* adsorbate-free In0.5Ga0.5As(110), recoil ejection of As from the surface, kick along the outward normal to the As atom, which has 2 As-Ga and 1 As-In bonds to the surface and lies 0.18 Å below the highest atom, 1.46 nm² cell at 0 K: r²SCAN molecular dynamics (remark: not checked against measurements) estimated final outward KE of ejected As following a recoil of 7.593 eV 0.41 eV, estimated final outward KE of ejected As following a recoil of 8.011 eV 1.08 eV